Calculated properties

formula & case & method & remark & change in adsorption energy from the clean surface (positive if weaker) [eV] \\
\hline
MoO$_2$(acetylacetonate)2 adsorbed on Mo(321) with an B precoverage of 16.2 nm⁻² & 1.67 nm² cell, acac: acetylacetonate & r2SCAN+rVV10//rev-vdW-DF2 & the same calculation in rev-vdW-DF2 missed its lab check on clean surfaces; an adsorbed state may be short-lived; the clean surface was searched harder than the layer; it binds differently on the clean surface & 3.16 \\
SiH$_2$I$_2$ adsorbate on delta-Ni$_2$Si(100) indexed with b < a < c, Ni termination, precovered with CH$_2$CHCH$_2$ at 2.9 nm⁻² & supercell area of 1.05 nm² & optB88-vdW//rev-vdW-DF2 & the same calculation in rev-vdW-DF2 missed its lab check on clean surfaces; the layer rearranges into a higher form than its reference, and a lower one may exist; it may split as it lands; an adsorbate has partly split; an adsorbed state may be short-lived & 1.14 \\
Al(CH$_3$)$_3$ adsorbed on the Ru(0001) surface precovered with 5.9 × 10^14 Cl atoms/cm² & supercell area of 1.02 nm² & rev-vdW-DF2 & this method missed its lab check on clean surfaces; an adsorbed state may be short-lived & 0.64 \\
dmap adsorbed on Al/Ni-terminated NiAl(110) precovered with 2.4 dmap per nm² & 1.64 nm² cell, dmap: 1-dimethylamino-2-propoxide & optB88-vdW//rev-vdW-DF2 & the same calculation in rev-vdW-DF2 missed its lab check on clean surfaces; the layer rearranges into a higher form than its reference, and a lower one may exist; the layer has a lower arrangement that the search missed; the clean surface's cell may differ in width & 1.00 \\
SiH$_3$CH$_3$ adsorbed on Si-terminated IrSi(011) (axes b < a < c) with 7.6 Si per nm² adsorbed beforehand & supercell area of 1.57 nm² & optB88-vdW//rev-vdW-DF2 & the same calculation in rev-vdW-DF2 missed its lab check on clean surfaces; it may split as it lands & -0.04 \\
NH$_2$ adsorbed on the Ir(111) surface with 1.2 preadsorbed Cp ligands per nm² & supercell area of 1.61 nm² & optB88-vdW//rev-vdW-DF2 & the same calculation in rev-vdW-DF2 missed its lab check on clean surfaces; the clean surface's cell may differ in width & 0.17 \\
Al(CH3CH(CH2)CH3)3 adsorbed on Al-terminated θ-CuAl2(001) precovered with 1.1 iPr-amd per nm² & 1.83 nm² cell, iPr-amd: N,N'-diisopropylacetamidinate & optB88-vdW//rev-vdW-DF2 & the same calculation in rev-vdW-DF2 missed its lab check on clean surfaces; an adsorbed state may be short-lived; it binds differently on the clean surface & 0.25 \\
Rh(CH$_2$CHCH$_2$)(CO)$_2$ adsorbed on the Rh(211) surface precovered with 11.2 × 10^14 H atoms/cm² & supercell area of 1.07 nm² & RPBE//rev-vdW-DF2 & the same calculation in rev-vdW-DF2 missed its lab check on clean surfaces; it binds differently on the clean surface & 1.18 \\
Sc(N(CH3)2)3 adsorbed on Al/Sc-terminated Al3Sc(111) precovered with 6.9 CH3 per nm² & 2.03 nm² cell & r2SCAN+rVV10//rev-vdW-DF2 & the same calculation in rev-vdW-DF2 missed its lab check on clean surfaces; it binds differently on the clean surface & 1.63 \\
MoI$_4$/Mo$_3$Si(110) (Si-terminated, Si precoverage 8.9 nm⁻²) & supercell area of 1.35 nm² & RPBE//rev-vdW-DF2 & the same calculation in rev-vdW-DF2 missed its lab check on clean surfaces; it may split as it lands & 1.24 \\
atomic Co adsorbed on Al/Co-terminated CoAl(110) precovered with 2.2 I per nm² & 0.91 nm² cell & rev-vdW-DF2 & this method missed its lab check on clean surfaces; the program warned about an electronic state & 0.06 \\
SiH3SiH2SiH2 adsorbed on Ru/Si-terminated CsCl-type RuSi(110) precovered with 7.2 Cl per nm² & 0.97 nm² cell & optB88-vdW//rev-vdW-DF2 & the same calculation in rev-vdW-DF2 missed its lab check on clean surfaces; the surface itself rearranges; the layer rearranges into a higher form than its reference, and a lower one may exist; an adsorbate has partly split & 2.01 \\
HCl/Si-terminated NiSi$_2$(111) with an Ni precoverage of 15.6 nm⁻² & supercell area of 1.15 nm² & optB88-vdW//rev-vdW-DF2 & the same calculation in rev-vdW-DF2 missed its lab check on clean surfaces; it binds differently on the clean surface & -0.18 \\
CH2 adsorbed on Si-terminated PtSi(011) (axes b < a < c) precovered with 3.8 CH3 per nm² & 1.58 nm² cell & optB88-vdW//rev-vdW-DF2 & the same calculation in rev-vdW-DF2 missed its lab check on clean surfaces; an adsorbed state may be short-lived & -0.04 \\
SiH$_3$Cl/NbSi$_2$(10$\bar{1}$2) (Si termination, CH$_3$ precoverage 7.8 nm⁻²) & supercell area of 1.53 nm² & r2SCAN+rVV10//rev-vdW-DF2 & the same calculation in rev-vdW-DF2 missed its lab check on clean surfaces; the surface itself rearranges; the layer rearranges into a higher form than its reference, and a lower one may exist; an adsorbed state may be short-lived; may include a further rebuilding of the surface & 0.59 \\
atomic H adsorbed on Si-terminated C54-TiSi2(111) precovered with 1.7 C6H6 per nm² & 1.82 nm² cell & rev-vdW-DF2 & this method missed its lab check on clean surfaces; the clean surface's cell may differ in width & 0.01 \\
TaCl5 adsorbed on Si-terminated TaSi2(10-12) precovered with 13.8 H per nm² & 1.53 nm² cell & r2SCAN+rVV10//rev-vdW-DF2 & the same calculation in rev-vdW-DF2 missed its lab check on clean surfaces; the clean surface was searched harder than the layer; it binds differently on the clean surface & 0.85 \\
SiH$_3$_ad on the Si termination of tetragonal WSi$_2$(112) already bearing O adatoms at an areal density of 14.5 nm⁻² & supercell area of 1.24 nm² & rev-vdW-DF2 & this method missed its lab check on clean surfaces; the surface itself rearranges; an adsorbed state may be short-lived; the layer has a lower arrangement that the search missed; may include a further rebuilding of the surface & 0.87 \\
Co(CH$_2$CHCH$_2$)(CO)$_3$/CoSi$_2$(111) (Si-terminated, Si precoverage 16.1 nm⁻²) & supercell area of 1.49 nm² & RPBE//rev-vdW-DF2 & the same calculation in rev-vdW-DF2 missed its lab check on clean surfaces; it binds differently on the clean surface & -0.34 \\
Ni(iPr-amd)2 adsorbed on Ni/Si-terminated NiSi(111) precovered with 2.6 H per nm² & 1.54 nm² cell, iPr-amd: N,N'-diisopropylacetamidinate & optB88-vdW//rev-vdW-DF2 & the same calculation in rev-vdW-DF2 missed its lab check on clean surfaces; the layer rearranges into a higher form than its reference, and a lower one may exist; it binds differently on the clean surface & 0.02 \\